Calculated properties

According to RPBE, Ti diffusion along the (11-22)[1-100] symmetric tilt grain boundary in hcp Ru (remark: the same calculation in r2SCAN missed its lab check) has a segregation energy from its most stable site in bulk Ru (negative if bound) of -0.27 eV.